According to r2SCAN with HSE06's shift, a-Ge0.26Se0.57S0.17 (remark: a learned potential made the glass; this method failed a lab check: Tauc gap, between like materials) has a calculated Tauc band gap of 1.77 eV.